DFT results

Within hybrid DFT (HSE06), the (Hf(La)–v(O)) defect complex in A-lanthanum(III) oxide (charge -2, spin 3/2, on the O site with 4 La at a mean 2.39 Å, about C3v symmetry, nucleus: La with 7 O at 2.36 to 2.80 Å, 3.69 Å from the atom with the most spin) (remark: hardly checked against measurements for such a metal; the ground state is unsure; the orbital term is left out, and may be large; the isotropic part lacks core polarization) is found to have a principal ¹³⁹La hyperfine coupling of smallest magnitude of 51.1 MHz, an intermediate-magnitude principal value of the ¹³⁹La hyperfine tensor of 51.1 MHz and a lanthanum-139 principal hyperfine constant Azz (largest in magnitude) of 71.5 MHz.